Simulation summary

CoSi (P213), free-standing 2.41 nm thick (100) film, 44 atomic layers, both faces Co/Si-terminated and cut 0.87 Å above the next Co/Si layer, 300 K, current along the less conductive in-plane <100> axis / PBEsol + non-self-consistent spin-orbit coupling on rescaled r2SCAN geometries (remark: not checked against measurements; functionals differ widely on its moments) / ballistic conductance per unit width at E − E_F = -0.2 eV 7.64 G₀/nm / ballistic conductance per unit width at E − E_F = -0.1 eV 5.26 G₀/nm / ballistic conductance per unit width at E − E_F = +0.1 eV 5.84 G₀/nm / ballistic conductance per unit width at E − E_F = +0.2 eV 5.16 G₀/nm
WSi2 (I4/mmm), free-standing 1.19 nm thick (101) film, 12 atomic layers, both faces Si-terminated and cut 0.99 Å above the next W layer, 300 K, current along [010] / PBEsol + non-self-consistent spin-orbit coupling on rescaled r2SCAN geometries (remark: not checked against measurements) / ballistic conductance per unit width 8.09 G₀/nm / ballistic conductance per unit area 0.528 ×10¹⁵ S/m² / (G_bal/A)/(G_bal/A)_bulk 4.03 / bulk-normalized conductivity (CRTA, same τ as bulk) 2.24
P1 Ta1 (I41md), substrate-free layer, 0.66 nm thick, parallel to the (100) plane, 4-layer slab at 300 K, current in the [010] direction / PBEsol + non-self-consistent spin-orbit coupling on rescaled r2SCAN geometries (remark: not checked against measurements) / ballistic conductance per unit width at E − E_F = -0.2 eV 3.43 G₀/nm / ballistic conductance per unit width at E − E_F = -0.1 eV 3.04 G₀/nm / ballistic conductance per unit width at E − E_F = +0.1 eV 2.80 G₀/nm / ballistic conductance per unit width at E − E_F = +0.2 eV 3.14 G₀/nm
Al1 Pt1 (P213), substrate-free layer, 2.93 nm thick, parallel to the (100) plane, 24-atomic-layer slab, Al/Pt termination on both sides, each cleaved 0.92 Å above the next Al/Pt layer, in-plane current along the less conductive <100> direction at 300 K / PBEsol + non-self-consistent spin-orbit coupling on rescaled r2SCAN geometries (remark: not checked against measurements) / ballistic conductance per unit width at E − E_F = -0.2 eV 9.61 G₀/nm / ballistic conductance per unit width at E − E_F = -0.1 eV 7.07 G₀/nm / ballistic conductance per unit width at E − E_F = +0.1 eV 6.01 G₀/nm / ballistic conductance per unit width at E − E_F = +0.2 eV 6.73 G₀/nm
RuAl (Pm-3m), free-standing 1.05 nm thick (110) film, 5 atomic layers, 300 K, current along [001] / PBEsol + non-self-consistent spin-orbit coupling on rescaled r2SCAN geometries (remark: not checked against measurements; functionals differ widely on its moments) / ballistic conductance per unit width at E − E_F = -0.2 eV 16.2 G₀/nm / ballistic conductance per unit width at E − E_F = -0.1 eV 15.6 G₀/nm / ballistic conductance per unit width at E − E_F = +0.1 eV 14.7 G₀/nm / ballistic conductance per unit width at E − E_F = +0.2 eV 13.3 G₀/nm
Mo1 Si2 (I4/mmm), substrate-free layer, 0.78 nm thick, parallel to the (001) plane, [110] transport at 300 K, 6 atomic layers, two Si-terminated surfaces with an as-cut outer Si–Mo interlayer distance of 1.29 Å / r2SCAN meta-GGA (remark: not checked against measurements; very sensitive to the Fermi level) / ballistic conductance per unit width at E − E_F = -0.2 eV 7.82 G₀/nm / ballistic conductance per unit width at E − E_F = -0.1 eV 4.74 G₀/nm / ballistic conductance per unit width at E − E_F = +0.1 eV 3.88 G₀/nm / ballistic conductance per unit width at E − E_F = +0.2 eV 5.14 G₀/nm
Al2 Cu1 (I4/mcm), substrate-free layer, 0.8 nm thick, parallel to the (100) plane, ordered fluorine adsorption at 3.5 atoms/nm² on the upper face of a slab of 8 atomic planes, each side ending in Al initially 1.09 Å from the Al plane beneath, conduction along [001] at 300 K / r2SCAN meta-GGA (remark: not checked against measurements) / ballistic conductance per unit width 7.70 G₀/nm / ballistic conductance per unit area 0.746 ×10¹⁵ S/m² / (G_bal/A)/(G_bal/A)_bulk 0.669 / bulk-normalized conductivity (CRTA, same τ as bulk) 0.517 / ballistic conductance relative to the clean film along the same crystal direction 0.940
Si1 Ti1 (Pnma), substrate-free layer, 0.91 nm thick, parallel to the (010) plane, 5-layer slab at 300 K, current in the [100] direction / RPBE on rescaled r2SCAN geometries (remark: not checked against measurements; very sensitive to the Fermi level) / ballistic conductance per unit width 1.70 G₀/nm / ballistic conductance per unit area 0.144 ×10¹⁵ S/m² / (G_bal/A)/(G_bal/A)_bulk 0.592 / bulk-normalized conductivity (CRTA, same τ as bulk) 0.274
Al3 Sc1 (Pm-3m), substrate-free layer, 3.07 nm thick, parallel to the (111) plane, 13-layer slab at 300 K, current in the [10-1] direction / RPBE on rescaled r2SCAN geometries (remark: not checked against measurements) / ballistic conductance per unit width at E − E_F = -0.2 eV 17.5 G₀/nm / ballistic conductance per unit width at E − E_F = -0.1 eV 15.7 G₀/nm / ballistic conductance per unit width at E − E_F = +0.1 eV 15.3 G₀/nm / ballistic conductance per unit width at E − E_F = +0.2 eV 15.2 G₀/nm
Al1 Ti1 (P4/mmm), substrate-free layer, 0.46 nm thick, parallel to the (111) plane, 2 atomic layers thick, transport along [11-2] at 300 K, indices refer to the four-atom unit cell / RPBE on rescaled r2SCAN geometries (remark: not checked against measurements; a lower magnetic state may have been missed) / ballistic conductance per unit width 4.09 G₀/nm / ballistic conductance per unit area 0.677 ×10¹⁵ S/m² / (G_bal/A)/(G_bal/A)_bulk 0.848 / bulk-normalized conductivity (CRTA, same τ as bulk) 0.693 / percentage of ballistic conductance carried by majority-spin electrons 45 %
Rh (Fm-3m), substrate-free layer, 1.76 nm thick, parallel to the (111) plane, thickness: 8 atomic layers, top-side adsorbate: ordered F at 8 atoms/nm², temperature: 300 K, transport direction: [1-21] / PBEsol on rescaled r2SCAN geometries (remark: not checked against measurements) / ballistic conductance per unit width 37.1 G₀/nm / ballistic conductance per unit area 1.65 ×10¹⁵ S/m² / (G_bal/A)/(G_bal/A)_bulk 0.709 / bulk-normalized conductivity (CRTA, same τ as bulk) 0.516
Mo (Im-3m), substrate-free layer, 1.1 nm thick, parallel to the (100) plane, thickness: 7 atomic layers, top-side adsorbate: ordered N at 10.1 atoms/nm², temperature: 300 K, transport direction: [001] / PBEsol on rescaled r2SCAN geometries (remark: not checked against measurements) / ballistic conductance per unit width at E − E_F = -0.2 eV 11.1 G₀/nm / ballistic conductance per unit width at E − E_F = -0.1 eV 11.1 G₀/nm / ballistic conductance per unit width at E − E_F = +0.1 eV 13.1 G₀/nm / ballistic conductance per unit width at E − E_F = +0.2 eV 13.0 G₀/nm
Al1 Rh1 (Pm-3m), substrate-free layer, 2.32 nm thick, parallel to the (110) plane, 11-layer slab at 300 K, current in the [1-10] direction / PBEsol + non-self-consistent spin-orbit coupling on rescaled r2SCAN geometries (remark: not checked against measurements) / ballistic conductance per unit width at E − E_F = -0.2 eV 10.4 G₀/nm / ballistic conductance per unit width at E − E_F = -0.1 eV 10.2 G₀/nm / ballistic conductance per unit width at E − E_F = +0.1 eV 11.3 G₀/nm / ballistic conductance per unit width at E − E_F = +0.2 eV 13.1 G₀/nm
Si2 V1 (P6222), substrate-free layer, 0.42 nm thick, parallel to the (0001) plane, 2-layer slab at 300 K, current in the [11-20] direction / RPBE on rescaled r2SCAN geometries (remark: not checked against measurements) / ballistic conductance per unit width 1.86 G₀/nm / ballistic conductance per unit area 0.338 ×10¹⁵ S/m² / (G_bal/A)/(G_bal/A)_bulk 0.812 / bulk-normalized conductivity (CRTA, same τ as bulk) 1.75 / relative contribution of the higher-conductance spin channel to the ballistic conductance 50 %
Ir (Fm-3m), substrate-free layer, 0.77 nm thick, parallel to the (100) plane, 4-layer slab at 300 K, current in the [011] direction / PBEsol on rescaled r2SCAN geometries (remark: not checked against measurements) / ballistic conductance per unit width at E − E_F = -0.2 eV 20.3 G₀/nm / ballistic conductance per unit width at E − E_F = -0.1 eV 22.5 G₀/nm / ballistic conductance per unit width at E − E_F = +0.1 eV 20.7 G₀/nm / ballistic conductance per unit width at E − E_F = +0.2 eV 17.7 G₀/nm
Al1 Ni1 (Pm-3m), substrate-free layer, 0.72 nm thick, parallel to the (100) plane, 5 atomic layers, Al-terminated on both sides, ordered O adlayer of 6.1 atoms/nm² on the top surface, T = 300 K, transport along [010] / r2SCAN meta-GGA (remark: not checked against measurements) / ballistic conductance per unit width at E − E_F = -0.2 eV 7.40 G₀/nm / ballistic conductance per unit width at E − E_F = -0.1 eV 7.35 G₀/nm / ballistic conductance per unit width at E − E_F = +0.1 eV 8.34 G₀/nm / ballistic conductance per unit width at E − E_F = +0.2 eV 8.37 G₀/nm
Al (Fm-3m), substrate-free layer, 5.07 nm thick, parallel to the (111) plane, 22-layer slab at 300 K, current in the [1-21] direction / r2SCAN meta-GGA (remark: not checked against measurements) / ballistic conductance per unit width at E − E_F = -0.2 eV 74.3 G₀/nm / ballistic conductance per unit width at E − E_F = -0.1 eV 74.2 G₀/nm / ballistic conductance per unit width at E − E_F = +0.1 eV 76.8 G₀/nm / ballistic conductance per unit width at E − E_F = +0.2 eV 79.7 G₀/nm
NbAs (I41md), free-standing 0.69 nm thick (100) film, 4 atomic layers, 300 K, current along [010] / r2SCAN meta-GGA (remark: not checked against measurements; a slightly lower magnetic state may exist) / ballistic conductance per unit width at E − E_F = -0.2 eV 3.59 G₀/nm / ballistic conductance per unit width at E − E_F = -0.1 eV 4.14 G₀/nm / ballistic conductance per unit width at E − E_F = +0.1 eV 2.81 G₀/nm / ballistic conductance per unit width at E − E_F = +0.2 eV 3.00 G₀/nm
Al1 Ir1 (Pm-3m), substrate-free layer, 3.14 nm thick, parallel to the (100) plane, 21 atomic planes, both outermost planes Al, [011] transport at 300 K / PBEsol on rescaled r2SCAN geometries (remark: not checked against measurements) / ballistic conductance per unit width at E − E_F = -0.2 eV 12.6 G₀/nm / ballistic conductance per unit width at E − E_F = -0.1 eV 13.8 G₀/nm / ballistic conductance per unit width at E − E_F = +0.1 eV 17.2 G₀/nm / ballistic conductance per unit width at E − E_F = +0.2 eV 20.9 G₀/nm
MoP (P-6m2), free-standing 3.02 nm thick (0001) film, 19 atomic layers, both faces Mo-terminated, 300 K, current along [11-20] / PBEsol on rescaled r2SCAN geometries (remark: not checked against measurements) / ballistic conductance per unit width 24.0 G₀/nm / ballistic conductance per unit area 0.621 ×10¹⁵ S/m² / (G_bal/A)/(G_bal/A)_bulk 0.989 / bulk-normalized conductivity (CRTA, same τ as bulk) 0.698
W (Im-3m), substrate-free layer, 0.67 nm thick, parallel to the (110) plane, thickness: 3 atomic layers, top-side adsorbate: ordered H at 7 atoms/nm², temperature: 300 K, transport direction: [1-1-1] / PBEsol on rescaled r2SCAN geometries (remark: not checked against measurements) / ballistic conductance per unit width 10.5 G₀/nm / ballistic conductance per unit area 1.22 ×10¹⁵ S/m² / (G_bal/A)/(G_bal/A)_bulk 1.28 / bulk-normalized conductivity (CRTA, same τ as bulk) 0.888 / ballistic conductance relative to the clean film along the same crystal direction 0.818
Si2 Ti1 (Fddd), substrate-free layer, 0.64 nm thick, parallel to the (001) plane, a < b < c, 3 atomic layers thick, T = 300 K, transport along [1-10] / RPBE on rescaled r2SCAN geometries (remark: not checked against measurements) / ballistic conductance per unit width 4.40 G₀/nm / ballistic conductance per unit area 0.528 ×10¹⁵ S/m² / (G_bal/A)/(G_bal/A)_bulk 0.862 / bulk-normalized conductivity (CRTA, same τ as bulk) 0.385
Ru (P63/mmc), substrate-free layer, 0.7 nm thick, parallel to the (10-10) plane, 6 atomic planes, Ru termination top and bottom with bulk-truncated d_12 = 0.78 Å, ordered F adsorption on the top side, coverage 8.7 atoms/nm², 300 K, I ∥ [1-210] / PBEsol on rescaled r2SCAN geometries (remark: not checked against measurements; functionals differ widely on its moments) / ballistic conductance per unit width at E − E_F = -0.2 eV 12.3 G₀/nm / ballistic conductance per unit width at E − E_F = -0.1 eV 12.6 G₀/nm / ballistic conductance per unit width at E − E_F = +0.1 eV 12.6 G₀/nm / ballistic conductance per unit width at E − E_F = +0.2 eV 11.3 G₀/nm
Ta (Im-3m), substrate-free layer, 0.7 nm thick, parallel to the (110) plane, 3-layer slab at 300 K, current in the [001] direction / PBEsol + non-self-consistent spin-orbit coupling on rescaled r2SCAN geometries (remark: not checked against measurements) / ballistic conductance per unit width at E − E_F = -0.2 eV 15.7 G₀/nm / ballistic conductance per unit width at E − E_F = -0.1 eV 15.8 G₀/nm / ballistic conductance per unit width at E − E_F = +0.1 eV 15.7 G₀/nm / ballistic conductance per unit width at E − E_F = +0.2 eV 14.6 G₀/nm
CoSi2 (Fm-3m), free-standing 0.38 nm thick (110) film, 2 atomic layers, 300 K, current along [001] / RPBE on rescaled r2SCAN geometries (remark: not checked against measurements) / ballistic conductance per unit width at E − E_F = -0.2 eV 3.30 G₀/nm / ballistic conductance per unit width at E − E_F = -0.1 eV 3.31 G₀/nm / ballistic conductance per unit width at E − E_F = +0.1 eV 2.66 G₀/nm / ballistic conductance per unit width at E − E_F = +0.2 eV 2.57 G₀/nm
Cu (Fm-3m), substrate-free layer, 2.32 nm thick, parallel to the (100) plane, 13-layer slab at 300 K, current in the [011] direction / RPBE on rescaled r2SCAN geometries (remark: not checked against measurements) / ballistic conductance per unit width at E − E_F = -0.2 eV 33.3 G₀/nm / ballistic conductance per unit width at E − E_F = -0.1 eV 33.4 G₀/nm / ballistic conductance per unit width at E − E_F = +0.1 eV 34.5 G₀/nm / ballistic conductance per unit width at E − E_F = +0.2 eV 34.5 G₀/nm
N1 Zr1 (Fm-3m), substrate-free layer, 0.49 nm thick, parallel to the (110) plane, 3-layer slab at 300 K, current in the [001] direction / RPBE on rescaled r2SCAN geometries (remark: not checked against measurements) / ballistic conductance per unit width at E − E_F = -0.2 eV 2.87 G₀/nm / ballistic conductance per unit width at E − E_F = -0.1 eV 3.22 G₀/nm / ballistic conductance per unit width at E − E_F = +0.1 eV 3.58 G₀/nm / ballistic conductance per unit width at E − E_F = +0.2 eV 3.76 G₀/nm
NiSi2 (Fm-3m), free-standing 0.76 nm thick (110) film, 4 atomic layers, 300 K, current along [1-10] / RPBE on rescaled r2SCAN geometries (remark: not checked against measurements) / ballistic conductance per unit width at E − E_F = -0.2 eV 4.17 G₀/nm / ballistic conductance per unit width at E − E_F = -0.1 eV 4.42 G₀/nm / ballistic conductance per unit width at E − E_F = +0.1 eV 4.91 G₀/nm / ballistic conductance per unit width at E − E_F = +0.2 eV 5.12 G₀/nm
Ni1 Si1 (Pnma), substrate-free layer, 0.83 nm thick, parallel to the (010) plane, 5-layer slab at 300 K, current in the [001] direction / RPBE on rescaled r2SCAN geometries (remark: not checked against measurements) / ballistic conductance per unit width 4.32 G₀/nm / ballistic conductance per unit area 0.395 ×10¹⁵ S/m² / (G_bal/A)/(G_bal/A)_bulk 0.807 / bulk-normalized conductivity (CRTA, same τ as bulk) 0.410
Pd2 Si1 (P-62m), substrate-free layer, 0.9 nm thick, parallel to the (0001) plane, film of 5 atomic layers at 300 K, two Pd/Si surface layers, each 1.75 Å from the adjacent Pd/Si layer as cleaved, current flow parallel to [1-100] / RPBE on rescaled r2SCAN geometries (remark: not checked against measurements) / ballistic conductance per unit width 3.79 G₀/nm / ballistic conductance per unit area 0.324 ×10¹⁵ S/m² / (G_bal/A)/(G_bal/A)_bulk 0.913 / bulk-normalized conductivity (CRTA, same τ as bulk) 0.843
N1 Ti1 (Fm-3m), substrate-free layer, 0.64 nm thick, parallel to the (100) plane, thickness: 3 atomic layers, top-side adsorbate: ordered Cl at 5.6 atoms/nm², temperature: 300 K, transport direction: [001] / r2SCAN meta-GGA (remark: not checked against measurements) / ballistic conductance per unit width 6.85 G₀/nm / ballistic conductance per unit area 0.835 ×10¹⁵ S/m² / (G_bal/A)/(G_bal/A)_bulk 0.742 / bulk-normalized conductivity (CRTA, same τ as bulk) 0.615 / ballistic conductance relative to the clean film along the same crystal direction 0.780
Ag (Fm-3m), free-standing 3.05 nm thick (110) film, 21 atomic layers, 300 K, current along [001] / r2SCAN meta-GGA (remark: not checked against measurements) / ballistic conductance per unit width at E − E_F = -0.2 eV 28.5 G₀/nm / ballistic conductance per unit width at E − E_F = -0.1 eV 29.0 G₀/nm / ballistic conductance per unit width at E − E_F = +0.1 eV 30.6 G₀/nm / ballistic conductance per unit width at E − E_F = +0.2 eV 30.3 G₀/nm